hexagonal CeRhIn (No. 189), (0001) in-plane biaxial strain of -1.5%
functional: DFT (r2SCAN)
V/N: 21.6 Å³/atom

tetragonal HfMn2Zn3 (No. 123)
functional: HSEsol
remark: not the ground state
V/N: 15.9 Å³/atom

monoclinic Ca3Cu4In2 (No. 12)
functional: DFT-PBEsol
V/N: 21.1 Å³/atom

tetragonal Cu2GaAlS4 (No. 82)
functional: DFT (r2SCAN)
V/N: 18.5 Å³/atom